{"compound": "m-ZrO2(-111) hydroxylated with 4.5 bridging OH nm⁻²", "system": "reaction Hf(NO3)4 → Hf(NO3)3* + NO3*, surface cell area 1.33 nm²", "method": "r2SCAN+rVV10", "Bader charge of the reacting Zr atom at the transition state [e]": 2.70, "Bader charge of the reacting Hf atom at the transition state [e]": 2.71}
{"compound": "silanol-terminated SiO2(101) in the α-cristobalite structure, αOH = 4.9 OH/nm² (single silanols only)", "system": "reaction O-Zr(C5H5)(NMe2)2* → O-ZrH(C5H5)(NMe2)* + MeN=CH2 (β-hydride elimination; following O-H* + ZrCp(NMe2)3 → O-Zr(C5H5)(NMe2)2* + HNMe2; the grafted Zr is bonded to one O of the surface), 1.63 nm² supercell", "method": "r2SCAN+rVV10", "Bader charge of the reacting Zr atom at the transition state [e]": 2.26, "Bader charge of the reacting N atom at the transition state [e]": -1.29, "Bader charge of the reacting C atom at the transition state [e]": 0.71, "Bader charge of the reacting H atom at the transition state [e]": -0.48}